DFT results

* AlCoFe2 (F-43m), double counting: fixed, bands: r2scan, kelvin: 600: r2SCAN+DMFT at 600 K with a fixed double counting, paramagnetic, with an assumed rate for phonons ρ(T = 600 K) calculated within DMFT 205 μΩ cm, thermopower at 600 K from DMFT -16.2 μV K⁻¹
* chalcopyrite ZnGeAs2 (I-42d): DD-RSH-CAM with spin-orbit coupling computed electronic band gap 1.18 eV; vs experiment: band gap 1.16 eV (chalcopyrite)
* Ir7Sc4Si6 (Im-3m): G₀W₀@r2SCAN inelastic lifetime τ of 2 eV electrons in the G0W0 approximation 11.3 fs, hot-electron inelastic mean free path at 2 eV calculated with G0W0 1.5 nm, hot-electron inelastic mean free path at 5 eV calculated with G0W0 0.8 nm, hot-hole lifetime at 2 eV (G0W0) 6.0 fs, G0W0 hole inelastic mean free path at 2 eV 1.4 nm
* Zn3BeS4 (I-42m): DFT (r2SCAN) net magnetic moment μ 0.00 Bohr magnetons per atom